Simulation summary

Formula & Space group & Method & μ_0M_s [T] & Spin polarisation P(E$_{F}$) [%] \\
\hline
Y$_{7}$OsBr$_{12}$ & R$\bar{3}$ & r2SCAN+rVV10 & 0.019 & -98 \\